Computed values

transition-state theory on HSE06-D3(BJ)//r2SCAN+rVV10 predicts that the reaction [C4H10O3P]* + Mo(PhEt)2 → [C4H10O3P]Mo(PhEt)* + PhEt (Mo(PhEt)2 = bis(ethylbenzene)molybdenum) at a full inhibitor layer of butylphosphonic acid (bound by BuPO3H2 + OH* → PC4H10O3* + H2O; 5.4 per nm²), less one molecule per cell, on amorphous Al2O3 with 7.2 OH per nm² (1.11 nm² cell, gas at 10 Pa) (remark: not checked against measurements; crowded by its periodic images; from a constrained structure, not a true saddle; one patch of a glass that a learned potential made; the products lie above the transition state; the reference layer relaxed to a lower form; the separated products may be too high; the slab has a lower form; with estimated vibrations) has a log10 of the net rate per site in s⁻¹, ignoring competing reactions (150 °C) of -23.4, a log10 of the net rate per site in s⁻¹, ignoring competing reactions (250 °C) of -19.1 and a log10 of the net rate per site in s⁻¹, ignoring competing reactions (350 °C) of -16.3. transition-state theory on HSE06-D3(BJ)//r2SCAN+rVV10 predicts that the reaction O-[C3H9Si]* + HfI4 → O-HfI3* + [C3H9Si]I at a full inhibitor layer of (dimethylamino)trimethylsilane (bound by SiMe3(NMe2) + H* → SiC3H9* + C2H7N; 2.8 per nm²) on a-SiO2 slab with 4.1 surface OH per nm² (1.45 nm² surface unit cell, gas-phase pressure of 10 Pa) (remark: not checked against measurements; one patch of a glass that a learned potential made; the slab has a lower form; with estimated vibrations) has a log10 of the net rate per site in s⁻¹, ignoring competing reactions (150 °C) of -16.6, a log10 of the net rate per site in s⁻¹, ignoring competing reactions (250 °C) of -13.7 and a log10 of the net rate per site in s⁻¹, ignoring competing reactions (350 °C) of -11.6. transition-state theory on rev-vdW-DF2//r2SCAN+rVV10 gives the reaction [CH3S]* + HfCp(NMe2)3 → NMe2* + [CH3S]Hf(C5H5)(NMe2)2 (HfCp(NMe2)3 = (cyclopentadienyl)tris(dimethylamido)hafnium) at a full inhibitor layer of methanethiol (bound by MeSH → CH3S* + ½ H2; 8.1 per nm²) on clean W(110) (1.48 nm² surface unit cell, gas-phase pressure of 10 Pa) (remark: not checked against measurements; from a constrained structure, not a true saddle; the final products' energy is unknown; with estimated vibrations) a log10 of the net rate per site in s⁻¹, ignoring competing reactions (150 °C) of -67.5, a log10 of the net rate per site in s⁻¹, ignoring competing reactions (250 °C) of -56.0 and a log10 of the net rate per site in s⁻¹, ignoring competing reactions (350 °C) of -48.1. transition-state theory on HSE06-D3(BJ)//r2SCAN+rVV10 gives the reaction O-[C3H9Si]* + Hf(NMe2)4 → O-Hf(NMe2)3* + [C3H9Si]NMe2 (Hf(NMe2)4 = tetrakis(dimethylamido)hafnium) at a full inhibitor layer of (dimethylamino)trimethylsilane (bound by SiMe3(NMe2) + H* → SiC3H9* + C2H7N; 3.4 per nm²), less one molecule per cell, on a-TiO2 slab with 4.1 surface OH per nm² (1.46 nm² surface unit cell, gas-phase pressure of 10 Pa) (remark: not checked against measurements; an unconfirmed saddle; one patch of a glass that a learned potential made; with estimated vibrations) a log10 of the net rate per site in s⁻¹, ignoring competing reactions (150 °C) of -20.7, a log10 of the net rate per site in s⁻¹, ignoring competing reactions (250 °C) of -18.0 and a log10 of the net rate per site in s⁻¹, ignoring competing reactions (350 °C) of -16.0. transition-state theory on r2SCAN+rVV10 predicts that the reaction MoO2Cl* + H2 → MoHOCl(OH)* on amorphous Ta2O5 at 4.7 OH per nm² with surface O-MoO2Cl* formed via O-H* + MoO2Cl2 → O-MoO2Cl* + HCl (1.27 nm² surface unit cell, gas-phase pressure of 10 Pa) (remark: not checked against measurements; one patch of a glass that a learned potential made; the adsorbed and transition states count from slightly different forms of the surface; the precursor's own reaction is doubtful; the product can fall back, so it assumes a further step that takes 1 s; the reference surface relaxed to a lower form; the slab has a lower form; with estimated vibrations) has a log10 of the net rate per site in s⁻¹, ignoring competing reactions (150 °C) of -15.3, a log10 of the net rate per site in s⁻¹, ignoring competing reactions (250 °C) of -14.4, a log10 of the net rate per site in s⁻¹, ignoring competing reactions (350 °C) of -13.9 and a log10 of the net rate per site in s⁻¹, ignoring competing reactions (450 °C) of -13.6. transition-state theory on HSE06-D3(BJ)//r2SCAN+rVV10 gives the reaction O-H* + Hf(MeCp)2Me2 → O-Hf(MeCp)2Me* + CH4 (Hf(MeCp)2Me2 = dimethylbis(methylcyclopentadienyl)hafnium) at a full inhibitor layer of (dimethylamino)trimethylsilane (bound by SiMe3(NMe2) + H* → SiC3H9* + C2H7N; 2.5 per nm²), less one molecule per cell, on a-HfO2 slab with 6.7 surface OH per nm² (1.19 nm² surface unit cell, gas-phase pressure of 10 Pa) (remark: not checked against measurements; one patch of a glass that a learned potential made; other bonds change too; with estimated vibrations) a log10 of the net rate per site in s⁻¹, ignoring competing reactions (150 °C) of -6.2, a log10 of the net rate per site in s⁻¹, ignoring competing reactions (250 °C) of -5.4 and a log10 of the net rate per site in s⁻¹, ignoring competing reactions (350 °C) of -5.0. transition-state theory on rev-vdW-DF2//r2SCAN+rVV10 gives the reaction InMe3 → InMe2* + Me* (InMe3 = trimethylindium) at a full inhibitor layer of aniline (bound by aniline → C6H6N* + ½ H2; 2.6 per nm²), less one molecule per cell, on clean Mo(110) (1.54 nm² surface unit cell, gas-phase pressure of 10 Pa) (remark: not checked against measurements; an upper limit; other bonds change too; with estimated vibrations) a log10 of the net rate per site in s⁻¹, ignoring competing reactions (150 °C) of 4.3, a log10 of the net rate per site in s⁻¹, ignoring competing reactions (250 °C) of 4.3 and a log10 of the net rate per site in s⁻¹, ignoring competing reactions (350 °C) of 4.2. transition-state theory on r2SCAN+rVV10 predicts that the reaction HfCl4 → HfCl3* + Cl* at a full inhibitor layer of methanethiol (bound by MeSH → CH3S* + ½ H2; 6.3 per nm²), less one molecule per cell, on clean Ru(0001) (1.57 nm² surface unit cell, gas-phase pressure of 10 Pa) (remark: not checked against measurements; an unconfirmed saddle; the inhibitors move aside, over an unknown barrier; the product can fall back, so it assumes a further step that takes 1 s; with estimated vibrations) has a log10 of the net rate per site in s⁻¹, ignoring competing reactions (150 °C) of -1.5, a log10 of the net rate per site in s⁻¹, ignoring competing reactions (250 °C) of -1.1 and a log10 of the net rate per site in s⁻¹, ignoring competing reactions (350 °C) of -0.8. transition-state theory on ωB97M-V//r2SCAN+rVV10 predicts that the reaction N-H* + HBpin → N-B(pin)* + H2 (HBpin = pinacolborane) on amorphous Si3N4 with 4.3×10¹⁴ cm⁻² NH2 and 4.3×10¹⁴ cm⁻² NH (1.16 nm² surface unit cell, gas-phase pressure of 10 Pa) (remark: r2SCAN+rVV10 missed its lab check on sticking probabilities; its edge-sharing tetrahedra may be unusually reactive; one patch of a glass that a learned potential made; the slab has a lower form) has a log10 of the net rate per site in s⁻¹, ignoring competing reactions (150 °C) of -4.3, a log10 of the net rate per site in s⁻¹, ignoring competing reactions (250 °C) of -3.8, a log10 of the net rate per site in s⁻¹, ignoring competing reactions (350 °C) of -3.5 and a log10 of the net rate per site in s⁻¹, ignoring competing reactions (450 °C) of -3.2. transition-state theory on optB88-vdW//r2SCAN+rVV10 predicts that the reaction Ru(EtCp)2 → C14H17Ru* + H* (by C-H scission, on the surface's metal atoms; Ru(EtCp)2 = bis(ethylcyclopentadienyl)ruthenium) at a full inhibitor layer of hexanethiol (bound by HexSH → C6H13S* + ½ H2; 5.6 per nm²) on pristine (100) surface of TiN (1.78 nm² surface unit cell, gas-phase pressure of 10 Pa) (remark: not checked against measurements; from a constrained structure, not a true saddle; its electronic state is in doubt; the final products' energy is unknown; with estimated vibrations) has a log10 of the net rate per site in s⁻¹, ignoring competing reactions (150 °C) of -76.5, a log10 of the net rate per site in s⁻¹, ignoring competing reactions (250 °C) of -62.1 and a log10 of the net rate per site in s⁻¹, ignoring competing reactions (350 °C) of -52.2. transition-state theory on optB88-vdW//r2SCAN+rVV10 gives the reaction [C6H5N]H* + HfCl4 → [C6H5N]HfCl3* + HCl at a full inhibitor layer of aniline (bound by aniline → C6H6N* + H*; 2.7 per nm²) on bare NiSi(010) surface, indexed in Pnma with b as the shortest axis (1.13 nm² surface unit cell, gas-phase pressure of 10 Pa) (remark: not checked against measurements; from a constrained structure, not a true saddle; other bonds change too; the slab has a lower form; with estimated vibrations) a log10 of the net rate per site in s⁻¹, ignoring competing reactions (150 °C) of -11.4, a log10 of the net rate per site in s⁻¹, ignoring competing reactions (250 °C) of -9.3 and a log10 of the net rate per site in s⁻¹, ignoring competing reactions (350 °C) of -8.0. transition-state theory on optB88-vdW//r2SCAN+rVV10 predicts that the reaction [C4H9O3P]H* + HfCp(NMe2)3 → [C4H9O3P]Hf(C5H5)(NMe2)2* + HNMe2 (HfCp(NMe2)3 = (cyclopentadienyl)tris(dimethylamido)hafnium) at a full inhibitor layer of butylphosphonic acid (bound by BuPO3H2 → PC4H10O3* + ½ H2; 5.4 per nm²), less one molecule per cell, on clean Cu(111) (1.48 nm² surface unit cell, gas-phase pressure of 10 Pa) (remark: not checked against measurements; from a constrained structure, not a true saddle; the reference layer relaxed to a lower form; the separated products may be too high; with estimated vibrations) has a log10 of the net rate per site in s⁻¹, ignoring competing reactions (150 °C) of -15.1, a log10 of the net rate per site in s⁻¹, ignoring competing reactions (250 °C) of -12.7 and a log10 of the net rate per site in s⁻¹, ignoring competing reactions (350 °C) of -11.0. transition-state theory on ωB97M-V//r2SCAN+rVV10 gives the reaction HfCl4 → HfCl3* + Cl* at a full inhibitor layer of (dimethylamino)trimethylsilane (bound by SiMe3(NMe2) + H* → SiC3H9* + C2H7N; 3.4 per nm²), less one molecule per cell, on a-InGaZnO4 slab with 6.9 surface OH per nm² (1.16 nm² surface unit cell, gas-phase pressure of 10 Pa) (remark: not checked against measurements; from a constrained structure, not a true saddle; one patch of a glass that a learned potential made; the product can fall back, so it assumes a further step that takes 1 s; the slab has a lower form; the top may be a constrained point on the way into the layer; with estimated vibrations) a log10 of the net rate per site in s⁻¹, ignoring competing reactions (150 °C) of 4.0, a log10 of the net rate per site in s⁻¹, ignoring competing reactions (250 °C) of 3.5 and a log10 of the net rate per site in s⁻¹, ignoring competing reactions (350 °C) of 2.6. transition-state theory on HSE06-D3(BJ)//r2SCAN+rVV10 gives the reaction SiMe3(NMe2) → SiMe3* + NMe2* (SiMe3(NMe2) = (dimethylamino)trimethylsilane) on amorphous WO3 with 4.1 × 10¹⁴ OH/cm² (model of W native oxide) (1.46 nm² surface unit cell, gas-phase pressure of 10 Pa) (remark: r2SCAN+rVV10 missed its lab check on sticking probabilities; one patch of a glass that a learned potential made; the product can fall back, so it assumes a further step that takes 1 s; with estimated vibrations) a log10 of the net rate per site in s⁻¹, ignoring competing reactions (150 °C) of -4.4, a log10 of the net rate per site in s⁻¹, ignoring competing reactions (250 °C) of -5.2, a log10 of the net rate per site in s⁻¹, ignoring competing reactions (350 °C) of -6.6 and a log10 of the net rate per site in s⁻¹, ignoring competing reactions (450 °C) of -7.7. transition-state theory on ωB97M-V//r2SCAN+rVV10 gives the reaction PH2(tBu) → PH(tBu)* + H* (opening one of the surface's Si-Si bonds; PH2(tBu) = (tert-butyl)phosphine) on Si(100)-(2×1), with one H on each dimer atom (1.18 nm² cell, gas at 10 Pa) (remark: r2SCAN+rVV10 missed its lab check on sticking probabilities; the product can fall back, so it assumes a further step that takes 1 s) a log10 of the net rate per site in s⁻¹, ignoring competing reactions (150 °C) of -12.4, a log10 of the net rate per site in s⁻¹, ignoring competing reactions (250 °C) of -10.1, a log10 of the net rate per site in s⁻¹, ignoring competing reactions (350 °C) of -8.8 and a log10 of the net rate per site in s⁻¹, ignoring competing reactions (450 °C) of -9.1. transition-state theory on ωB97M-V//r2SCAN+rVV10 predicts that the reaction C4H12NSi* + H2 → C4H13NSi + H* at a full inhibitor layer of bis(dimethylamino)dimethylsilane (bound by SiMe2(NMe2)2 + H* → SiC4H12N* + C2H7N; 2.3 per nm²) on m-ZrO2(-111) hydroxylated with 4.5 bridging OH nm⁻² (1.33 nm² surface unit cell, gas-phase pressure of 10 Pa) (remark: r2SCAN+rVV10 missed its lab check on layers' densities and losses; a higher saddle may lie on the way) has a log10 of the net rate per site in s⁻¹, ignoring competing reactions (150 °C) of -19.2, a log10 of the net rate per site in s⁻¹, ignoring competing reactions (250 °C) of -15.1, a log10 of the net rate per site in s⁻¹, ignoring competing reactions (350 °C) of -12.4 and a log10 of the net rate per site in s⁻¹, ignoring competing reactions (450 °C) of -10.4.